Computed values

Q: What does r2SCAN meta-GGA give for beryllium dissolved at low concentration in YHfN2 [R-3m]?
A: The solution energy of Be is 1.17 eV, the heat of solution of beryllium at its solubility limit is 1.95 eV and the ΔV per Be atom is -1.6 Å³.

Q: What does r2SCAN meta-GGA give for beryllium dissolved at low concentration in Zr5C4 [R-3m]?
A: The solution energy of Be is 0.94 eV, the heat of solution of beryllium at its solubility limit is 1.21 eV and the ΔV per Be atom is 5.7 Å³.